Simulation summary

With PBEsol, we obtain for S solute atom at the [1-10]-axis Σ3 symmetric tilt CSL boundary on the (112) plane of bcc Mo (1 solute atom per 0.73 nm²) (remark: the same calculation in r2SCAN missed its lab check) a solute binding energy at the most stable site relative to a substitutional site in bulk Mo, negative if bound of -0.53 eV. With PBEsol, we obtain for Ru at the coincidence interface of Mo(110) with O-terminated α-quartz SiO2(0001) (one solute atom per 1.19 nm², matched at 17:6 surface cells, rotated by 4.7°, SiO2 strained by -0.9% and -4.3%) (remark: not checked against measurements; an idealized interface, with no sites tried inside the SiO2; the partner has distorted) a solute binding energy at the most stable site relative to a substitutional site in bulk Mo, negative if bound of -0.86 eV. With RPBE, we obtain for P-segregated Mo(110)/Ru(0001) coincidence interface (areal solute density 1/1.05 nm⁻², commensurate 15:16 surface cells, θ = 24.7°, ε(Ru) = 3%, 0.9%) (remark: not checked against measurements; an idealized interface, with no sites tried inside the Ru) a solute binding energy at the most stable site relative to a substitutional site in bulk Mo, negative if bound of -1.07 eV. With PBEsol, we obtain for Re segregated to the coincidence interface between Mo(001) and TiN(001) (area per solute 0.79 nm², supercell with 8:9 surface cells, rotation angle 45°, in-plane strains in TiN of -0.7% and -0.7%) (remark: not checked against measurements; an idealized interface, with no sites tried inside the TiN) a solute binding energy at the most stable site relative to a substitutional site in bulk Mo, negative if bound of -0.64 eV.